Computed values

compound & case & theory & remark & passivation reaction energy (negative if exothermic) exchanging atoms with O2 molecules and grey As (Fermi level at mid-gap of GaAs) [eV] \\
\hline
an As dangling bond (backed by three Ga) with O in place of the As near the interface of HfO2 on GaAs(110) & 1.1 Å into the GaAs from interface 2, the lower (110) face of GaAs against HfO2 & HISS & one site in one model; includes a wider rearrangement of the stack; not checked against measurements & -2.31 \\